Calculated properties

compound & symmetry & functional & result \\
\hline
tetragonal CaLa3Zn2 & P4/mmm, #123 & r²SCAN & Im ε_inter at ħω = 3 eV 6.5; Im ε_inter at ħω = 5 eV 5.5 \\
monoclinic MgV4O8 & Cm, #8 & r2SCAN+U shifted to the HSE06 gap & long-wavelength refractive index 2.50; electronic dielectric constant 6.26; RI at 589 nm 3.32; birefringence in the long-wavelength limit 0.246; birefringence (λ = 589 nm) 0.943; direct absorption onset at α = 1 μm⁻¹ 1.68 eV \\
monoclinic Na2YTiS4 & P2/m, #10 & r²SCAN & average Bader volume of Na 9.1 Å3; average Bader volume of Y 13.9 Å3; average Bader volume of Ti 10.5 Å3; average Bader volume of S 30.8 Å3 \\
Ag2BiF5 & Pnma & r²SCAN & electron effective mass along b 0.87 mₑ; conduction-band effective mass along a 2.7 mₑ; effective mass of electrons along the crystallographic c axis 6.2 mₑ \\
monoclinic KV6O11 & P2_1, #4 & r2SCAN+U shifted to the HSE06 gap & refractive index for 589 nm light polarised at an angle of 17° to the a-axis 3.05; refractive index for 589 nm light polarised parallel to the b-axis 2.77; principal index of refraction at λ = 589 nm with vibration direction 46° from c 3.20 \\
monoclinic C14H10MnN6O4 & Cc, #9 & r2SCAN+rVV10 & average Bader volume of Mn 10.3 Å3; average Bader volume of C 10.4 Å3; average Bader volume of O 16.5 Å3; average Bader volume of N 13.2 Å3; average Bader volume of H 5.7 Å3 \\
triclinic BaAs2S4 & P1, #1 & r2SCAN+rVV10 & ΔE_hull 67 meV per atom; cohesive energy 3.79 eV atom⁻¹; density 3.64 g/cm3 \\
monoclinic C2H5Cu2N5O5S & P2_1/c, #14 & r2SCAN+rVV10 & per-atom electron population of the occupied Cu(3d) states 9.3; occupied Cu 3d band center relative to the valence band maximum -2.27 eV; per-atom electron population of the occupied C(2p) states 1.9; occupied C 2p band center relative to the valence band maximum -6.69 eV; per-atom electron population of the occupied O(2p) states 5.0; occupied O 2p band center relative to the valence band maximum -3.88 eV \\
monoclinic Rb2Cm3O6 & C2/m, #12 & r²SCAN & atomic volume 19.8 Å³ per atom \\
rhombohedral Na4BiNp3S8 & R-3m, #166 & r²SCAN & closest Np–S contact distance 2.82 Å; closest Bi–S contact distance 2.84 Å; closest Na–S contact distance 2.94 Å \\
ThCr2Si2-type LaPd2As2 & - & r²SCAN & per-atom electron population of the occupied As(4s) states 1.6; DOS-weighted average of E − E_F over occupied As 4s states -11.80 eV; per-atom electron population of the occupied As(4p) states 3.5; DOS-weighted average of E − E_F over occupied As 4p states -4.18 eV \\
tetragonal BaCo2GeAs & I4mm, #107 & r²SCAN & barium 5d density of states at the Fermi energy per eV per barium atom 0.28; cobalt 3d density of states at the Fermi energy per eV per cobalt atom 0.73; germanium 4s density of states at the Fermi energy per eV per germanium atom 0.021; germanium 4p density of states at the Fermi energy per eV per germanium atom 0.31; arsenic 4s density of states at the Fermi energy per eV per arsenic atom 0.020; arsenic 4p density of states at the Fermi energy per eV per arsenic atom 0.27 \\
tetragonal La2MgPd4Sb3 & P-4m2, #115 & r²SCAN & reflectance at 450 nm 42 %; reflectance at 550 nm 44 %; reflectance at 633 nm 45 %; reflectance at 650 nm 45 % \\
tetragonal Mg2Rh4AlGe & P4/mmm, #123 & r²SCAN & average Bader volume of Mg 4.8 Å3; average Bader volume of Rh 20.3 Å3; average Bader volume of Al 6.1 Å3; average Bader volume of Ge 13.6 Å3 \\
monoclinic Li2CeAcSe4 & P2/m, #10 & r2SCAN+rVV10 & magnetic moment per atom 0.12 μB/atom \\
ZrTiInAl & P4mm & r²SCAN & average Zr Bader charge 0.78 e; average Ti Bader charge 0.81 e; average In Bader charge -0.79 e; average Al Bader charge -0.80 e \\